Computed values

S on Te's site in Mg3CdTe4 [P-43m] (an ordered alloy) was studied in r2SCAN+rVV10, where its sulfur Bader net charge at a total defect charge of 0 equals -1.52 e.